Simulation summary

Calculations on a neutral aluminum-on-cobalt antisite defect in CoAl3 (P42/mnm) (32-atom cell, Al-rich growth conditions) with HSE06 (remark: doubtful: it includes the strain energy of another functional's geometry) yield a defect formation energy of 1.98 eV.